DFT results

formula	space group	system	method	remark	result
hafnium telluride HfTe$_4$	P4/mcc	-	GGA-PBEsol	-	lowest optical phonon at the zone centre (negative if imaginary) 63.41 cm⁻¹
Sc4In2Al2ON7	R3m	far pair	HSE	-	calculated widest gap near the Fermi level 1.954 eV; calculated gap between filled and empty levels 0.000 eV
Br2 Cl1 Cs3	P-3m1	(10-10) surface, 8.7 Å thick layer	HISS	-	calculated band gap 4.59 eV
barium molybdenum tungsten selenide Ba$_2$MoW$_5$Se$_6$	Pm	-	r²SCAN	doubtful	density of states within about 0.4 eV of the Fermi level 0.357 states/eV per atom
NbPd$_2$ intermetallic	Immm	vanadium incorporated on the Nb sublattice, sublattice concentration 1/9	r²SCAN+rVV10	-	density of states within about 0.4 eV of the Fermi level 0.629 states/eV per atom
S1 Se3 Sn1 Ta1	Pm	ultrathin sheet, 1-layer	DFT-LDA	-	density of states within about 0.2 eV of the Fermi level 0.404 states/eV per atom
Mg$_3$Y$_3$Ir$_2$Au intermetallic	P-62m	(10-10) surface, 6.4 Å thick layer	optB88-vdW	-	calculated band gap 0.00 eV
Cu$_3$Ag$_6$Pd$_3$Sn$_4$ intermetallic	Cm	-	r²SCAN	-	mean distance from Cu to its 12 nearest neighbours 2.862 Å; mean distance from Pd to its 12 nearest neighbours 2.891 Å
BaRh2Sb	R-3m	(10-10) surface, 3.9 Å film	GGA-PBEsol	-	work function 2.96 eV
cobalt chromium phosphide CoCrP$_2$	Pmc2$_1$	(110) surface, 8.2 Å thick layer	r²SCAN	-	calculated band gap 0.00 eV
Au3Cu2Zn3	P-62m	(10-10) surface, 18.1 Å film	GGA-PBEsol	doubtful: the k-mesh, or the interpolation on it, may be too coarse	work function 4.62 eV
Zr$_5$AlPb$_2$ intermetallic	I4/mcm	(101) surface, 4.9 Å thick layer	r²SCAN	-	density of states within about 0.2 eV of the Fermi level 1.056 states/eV per atom
SrMg$_4$Ag$_2$ intermetallic	P4$_2$/mnm	-	vdW-DF-C09	doubtful: it includes the strain energy of another functional's geometry	energy of formation -0.22 eV/atom
Au$_5$Cu$_7$ intermetallic	C2/m	neutral vacant Au site (Va$_\text{Au}$) (next to 5 Au and 7 Cu), supercell of 36 atoms, under copper-rich conditions	PET-OMat-S (machine-learned potential)	-	defect formation energy 0.82 eV
CaSn2Sb	P4/mmm	neutral Sn vacancy, 32-atom cell	HSE	-	density of states within about 0.4 eV of the Fermi level 0.436 states/eV per atom
Ta2WC3	I4/mmm	(001) surface, 13.2 Å film	HSE03	-	density of states within about 0.2 eV of the Fermi level 0.345 states/eV per atom
C1 N2 Nb3	P2$_1$	-	r²SCAN	-	volume 10.8 Å³/atom
Ga4As3Sb	I-42m	Si substituting for Ga, 1 in 20	r²SCAN	doubtful	substitution energy 1.59 eV
barium lanthanum antimonide BaLa$_5$Sb$_6$	C2/m	-	HSE	-	calculated band gap 0.00 eV
hafnium niobium chromium carbide Hf$_2$NbCr$_2$C$_5$	R3m	neutral antisite Nb on the Hf sublattice (Nb$_\text{Hf}$) (site 1 of 2), 40 atoms per supercell, pure elements as reference	r²SCAN	doubtful: it includes the strain energy of another functional's geometry	defect formation energy 1.25 eV
Al2 Ga6 S3 Se5	P3m1	P incorporated on the S sublattice (P$_\text{S}$) (site 2 of 3), sublattice concentration 1/9	DFT-LDA	doubtful	net spin moment of the cell 0.066 μB; largest spin moment on one atom 0.013 μB
HfTi$_2$In intermetallic	P4/mmm	Pb incorporated on the In sublattice (Pb$_\text{In}$), sublattice concentration 1/8	rev-vdW-DF2	-	density of states within about 0.4 eV of the Fermi level 1.238 states/eV per atom
HfIr$_2$Ga intermetallic	Fmmm	-	r²SCAN	-	bulk modulus 237 GPa
potassium sodium gold arsenide KNa$_2$Au$_3$As$_2$	R-3m	neutral vacant As site (Va$_\text{As}$), 32 atoms/cell	r²SCAN	-	mean outward shift of the defect site's first shell of neighbours 0.056 Å; largest shift of a host atom 0.217 Å
cesium actinium fluoride CsAc$_2$F$_7$	Cmmm	-	HSE	-	calculated band gap 7.64 eV
TaMn$_5$Al$_4$ intermetallic	P4/mmm	(110) surface, 8.4 Å thick layer	HSE	-	net moment 1.55 μB/atom
NbRuNiAl	I-4m2	Co substituting for Ru, 1 in 8	DFT-LDA	-	density of states within about 0.4 eV of the Fermi level 0.728 states/eV per atom; net spin moment of the cell 0.001 μB; largest spin moment on one atom 0.001 μB
AgCu$_3$Al$_6$ intermetallic	P3m1	Pd incorporated on the Cu sublattice (Pd$_\text{Cu}$) (site 1 of 3), sublattice concentration 1/12	r²SCAN+SOC	doubtful	substitution energy -1.75 eV
ScHfGe4	Amm2	-	GGA-PBEsol	-	energy of formation -0.63 eV/atom
Ti5Zn4Al	P4/mmm	(110) surface, 7.9 Å film	HSE	doubtful: it includes the strain energy of another functional's geometry	surface energy 1.74 J/m2
Ca$_2$ZnGa$_6$ intermetallic	C2/m	(110) surface, 15.1 Å thick layer	WC	-	work function 2.96 eV
Mg$_3$Pd$_2$AuGa$_3$ intermetallic	P-62m	-	r²SCAN	doubtful	density of states within about 0.4 eV of the Fermi level 0.291 states/eV per atom